A substitutional gallium impurity (Ga_{Ge}) (site 1 of 2) in R8 germanium (1 of 32 replaced) was studied in rSCAN (remark: doubtful: it includes the strain energy of another functional's geometry), where its substitution energy equals 0.14 eV.

Within PBE+D3(BJ), gallium-site germanium (Ge_{Ga}) in chalcopyrite silver gallium sulfide (No. 122) (1 of 8 replaced) (remark: doubtful: it includes the strain energy of another functional's geometry) is found to have a substitution energy of 1.79 eV.

N substituting for C (site 1 of 4) in SnSi3C4 (P3m1) (under -1.5% of biaxial strain in the (0001) plane (on the ordered crystal's own axes), 1 in 16) was studied in optB88-vdW (remark: doubtful: it includes the strain energy of another functional's geometry), where its substitution energy equals 0.08 eV.

Cl substituting for S (site 2 of 3) in HfSnS3Se (P3m1) (1 in 12) was studied in SevenNet-l3i5+D3(BJ) (machine-learned potential), where its substitution energy equals -0.40 eV.

Silicon-site gallium (Ga_{Si}) (site 2 of 2) in Ge7Si (No. 156) (1 of 6 replaced) was studied in PET-OMAD-S (machine-learned potential), where its substitution energy equals 0.00 eV.

Within GGA-PBEsol, selenium-site phosphorus (P_{Se}) in Th2N2Se (No. 139) (1 of 5 replaced) is found to have a substitution energy of 2.66 eV.

Ce substituting for Si (site 1 of 4) in GeSi2N4 (Pm) (1 in 12) was studied in GGA-PBEsol, where its substitution energy equals 1.94 eV.

Aluminum-site gallium (Ga_{Al}) in chalcopyrite copper aluminum ditelluride (1 of 8 replaced) was studied in SevenNet-l3i5 (machine-learned potential), where its substitution energy equals 0.29 eV.

A substitutional platinum impurity (Pt_{Ni}) in fcc nickel (1 of 27 replaced) was studied in RPBE (remark: doubtful: it includes the strain energy of another functional's geometry), where its substitution energy equals -0.23 eV.

Co substituting for Cu (site 3 of 3) in η2-AlCu (C2/m) (1 in 15) was studied in GGA-PBE (remark: doubtful: it includes the strain energy of another functional's geometry), where its substitution energy equals -0.70 eV.

Sc substituting for Y in YNbO4 (P2/c) (1 in 4) was studied in GGA-PBEsol, where its substitution energy equals 0.97 eV.

Aluminum-site iron (Fe_{Al}) (site 2 of 2) in Li9Al4 (No. 2) (1 of 8 replaced) was studied in PET-OMat-S (machine-learned potential), where its substitution energy equals 1.82 eV.